First-principles data

Calculations on neutral interstitial Pt in tetragonal N₂PtY₂ (#139) (25-atom cell) with PBEsol yield an electronic density of states near the Fermi level (within about 0.4 eV) of 0.180 states/eV per atom.
With MS1, we obtain for a (1 1 0)-oriented tetragonal NbW surface (#129) (11.2 Å film) (remark: doubtful: it includes the strain energy of another functional's geometry) a specific surface energy of 3.64 J/m².
Calculations on the (010) surface of Sc3RhGaAl2Sn2 (Amm2) (12.0 Å film) with HSE06 (remark: doubtful: it includes the strain energy of another functional's geometry) yield a specific surface energy of 1.09 J/m².
With HSEsol, we obtain for a (1 1 0)-oriented triclinic BCdLiO₃ surface (#2) (8.8 Å film) a computed smallest direct gap of 3.904 eV.
Calculations on trigonal Al₂Fe₃Si (#164) with r²SCAN yield a cell parameter a of 3.961 Å and a unit-cell edge length c of 4.862 Å.
Calculations on tetragonal CrMo₄Nb (#123) with PBEsol yield a c33 of 449.6 GPa, a c44 of 82.46 GPa, a polycrystalline Poisson's ratio ν (Hill average) of 0.322, a polycrystalline P-wave velocity of 6.394 km/s, a speed of sound (shear waves, polycrystal) of 3.279 km/s and a Debye temperature ΘD from the average sound velocity of 443.3 K.
With HSE06, we obtain for a (112̄0)-oriented rhombohedral ordered In₀.₅Ga₁.₅NSb surface (#160) (7.6 Å film) (remark: doubtful: it includes the strain energy of another functional's geometry) a specific surface energy of -0.04 J/m².
Calculations on neutral As on the Sb site (site 1 of 2) in triclinic As₄In₇PSb₂ (#1) (28-atom cell, from the pure elements) with MACE-MPA-0 (machine-learned potential) yield a ΔEf of -0.31 eV.
Calculations on a W substitutional on Mo in cubic GaMo₄S₈ (#216) (6.25% W) with r²SCAN (remark: doubtful) yield a net μ_spin per cell of 3.981 μ_B.
With LDA, we obtain for monoclinic ordered MoS₀.₅TeSe₀.₅ (#6) (remark: doubtful: it includes the strain energy of another functional's geometry) a formation energy from the elements of -0.55 eV per atom.
Calculations on a (1 1 0)-oriented tetragonal Al₂CuPtRu₂ surface (#123) (6.4 Å film) with vdW-DF-cx yield an E_vac − EF of 4.82 eV.
Calculations on tetragonal OPoTh (#129) with HISS yield a computed energy band gap of 1.45 eV.
With rev-vdW-DF2, we obtain for a Mo substitutional on Ta in orthorhombic Co₃CuNbTa (#38) (1 in 6) an electronic density of states near the Fermi level (within about 0.4 eV) of 1.312 states/eV per atom.
Calculations on the (10-10) surface of Y3PTe2 (P-3m1) (14.3 Å film) with r2SCAN+SOC yield an electronic density of states near the Fermi level (within about 0.2 eV) of 0.475 states/eV per atom.
Calculations on the (110) surface of Zr3Fe2Cu (P4/mmm) (6.6 Å film) with r²SCAN yield a specific surface energy of 1.93 J/m².
Calculations on the (110) surface of ZrRh5In4 (P4/mmm) (6.9 Å film) with HSE06 yield an electronic density of states near the Fermi level (within about 0.2 eV) of 0.436 states/eV per atom.